Computed values

N incorporated interstitially at a (101) twin boundary (TB) in MnP-type NiSi, solute coverage 0.99 atoms/nm² / PBEsol (remark: not checked against measurements; a lower structure may exist) / segregation energy at the most favorable site relative to the corresponding bulk NiSi site, negative if segregating: -1.12 eV
fcc Rh Σ5 (310)[001] symmetric tilt grain boundary / r2SCAN (remark: not checked against measurements) / work of separation: 4.14 J m⁻²
beta-N4Si3, P(Si) defect, defects of charge +1 at 1×10²⁰ cm⁻³, no scattering by free electrons or holes, mean over crystal directions / r2SCAN + T-matrix and Boltzmann transport (remark: this method missed its lab check on dopants that give free carriers; the defect's scattering is probably a little low; this method makes the pure crystal's conductivity far too high) / phonon thermal conductivity at 200 K: 335 W m-1 K-1 / phonon thermal conductivity at 400 K: 128 W m-1 K-1 / phonon thermal conductivity at 600 K: 77.2 W m-1 K-1
atomic iodine adsorbed on tungsten (110) / RPBE//rev-vdW-DF2 (remark: the same calculation in rev-vdW-DF2 missed its lab check on binding energies) / ΔG of adsorption at 200 °C and a pressure of 10 Pa, harmonic adsorbate model: -2.00 eV / ΔG of adsorption at 300 °C and a pressure of 10 Pa, harmonic adsorbate model: -1.79 eV / ΔG of adsorption at 400 °C and a pressure of 10 Pa, harmonic adsorbate model: -1.58 eV
a-In-Ga-O (cation ratio In:Ga = 1:1), O atom (neighbours Ga at 1.84 Å (which has 4 O), Ga at 1.88 Å (5 O), In at 2.24 Å (5 O); 3.86 Å from the defect) at an O vacancy (charge +2; the missing O was bonded to 2 In and 1 Ga; nearest metals In at 2.1 Å, In at 2.7 Å, Ga at 3.0 Å, Ga at 3.1 Å and Ga at 3.2 Å) / r2SCAN (remark: such values missed their lab check; a learned potential made the glass; includes a lasting rearrangement of the glass) / ¹⁷O C_Q: -3.72 MHz / quadrupolar asymmetry parameter ηQ: 0.60
gaseous Ga(GeH3)Cl2, name: dichloro(germyl)gallium / PBE0-D3(BJ)//ωB97X-D3(BJ) (remark: not checked against measurements) / vertical ionization potential: 10.22 eV / IP_ad: 9.49 eV / E(neutral) − E(anion) with both at the neutral equilibrium geometry: 0.42 eV / adiabatic electron affinity (AEA): 1.56 eV / anion VDE: 2.59 eV
α-cristobalite SiO2(101) with 4.9 F atoms per nm², ligand transfer F* + Hacac → acac* + HF, which hands acac to a top Si atom (originally bonded to 3 O and 1 F), 1.63 nm² surface cell / ωB97M-V//r2SCAN+rVV10 (remark: r2SCAN+rVV10 missed its lab check on barriers; the product has a lower form) / overall activation energy with desorption included, taken as the largest climb from any state to a later one: 1.23 eV
Al-terminated γ-TiAl(110) surface with one topmost-layer Al atom replaced by Mo, reference cell for Miller indices: 4 atoms / BEEF-vdW on rescaled rev-vdW-DF2 geometries (remark: the same calculation in rev-vdW-DF2 missed its lab check on pure metals) / substitution energy E_sub (Mo on the Al site, elemental solid reference states): 1.41 eV / energy change on moving the impurity to this site from an equivalent site 5.5 Å below the surface: 0.70 eV
180° domain wall parallel to (21-30) in BN (wurtzite, P6_3mc), IDB*, kink density 1 per 2.5 cells, wall displacement via kink migration / r2SCAN (remark: not checked against measurements) / domain wall formation energy per unit area: 912.8 mJ/m² / domain-wall sideways-motion barrier per unit area (entire wall advancing one step): 629.6 mJ/m² / polarization jump across the domain wall: 425.5 μC cm⁻²
the gas-phase reaction Al(acac)Cl2 → Al(CH3C(O)CHC(CH2)O)Cl2 + H, acac: acetylacetonate / a collision-limit estimate on ωB97M(2)//PBE0-D3(BJ) with Lindemann falloff (remark: not checked against measurements) / log10(k_max / s⁻¹) at 300 °C in 100 Pa N2, with k_max an upper bound on the rate constant: -19.3
GaN(10-10) with coadsorbed OH (one on each surface Ga) and H (one on each surface N), etch step *Ga + *OH + HF(g) → *Ga-F + H2O(g) (HF turning OH into H2O), 0.99 nm² surface cell / transition-state theory on HSE06-D3(BJ)//r2SCAN+rVV10 (remark: not checked against measurements; the products lie above the transition state) / log10 reaction rate (s⁻¹ per free site, from gas, 1 Torr, 600 °C): 4.6 / base-10 logarithm of the first-order rate constant in s⁻¹ for reaction of the adsorbed reactant at 25 °C: 7.9 / base-10 logarithm of the first-order rate constant in s⁻¹ for reaction of the adsorbed reactant at 250 °C: 9.7 / base-10 logarithm of the first-order rate constant in s⁻¹ for reaction of the adsorbed reactant at 600 °C: 10.7
interstitial F at the Σ5 (310)[001] symmetric tilt grain boundary in CsCl-type NiAl, 1.29 solute atoms per nm² / PBEsol (remark: not checked against measurements) / segregation energy at the most favorable site relative to the corresponding bulk NiAl site, negative if segregating: -2.17 eV